compound, case, theory, remark, result
amorphous Sn19.4In6.5W6.5O67.7, -, r²SCAN+rVV10, a learned potential made the glass, electronic dielectric constant 4.28; static dielectric constant 15.9
amorphous ZrO2, Pt on Zr's site, DFT-HSE06, this method missed its lab check; a learned potential made the glass, standard deviation over sites of the vertical level above valence band (charge -3 to -2) 0.42 eV; standard deviation over sites of the vertical level above valence band (charge -4 to -3) 0.76 eV
amorphous Al2O3, Rh_Al defect, DFT-HSE06, this method failed its lab check; a learned potential made the glass, standard deviation over sites of the transition level above valence band (+1/0) 0.22 eV; standard deviation over sites of the transition level above valence band (0/-1) 0.43 eV; standard deviation over sites of the transition level above valence band (-1/-2) 0.60 eV
amorphous SbTeSe (atomic ratio Sb:Te:Se = 30:38:32), -, r²SCAN+rVV10, a learned potential made the glass, density 5.53 g/cm³